Simulation summary

| Crystal | System | Method | Remark | ΔE relative to on-surface N [eV] |
|---|---|---|---|---|
| subsurface interstitial N under the Mo(110) surface | the most weakly bound atom of an adsorbed layer of 10.7 N atoms/nm² (6 per cell), with the others left on the surface, most stable site up to 2.15 Å deep | r2SCAN+rVV10 on rescaled rev-vdW-DF2 geometries | the same calculation in rev-vdW-DF2 missed its lab check on pure metals | -0.28 |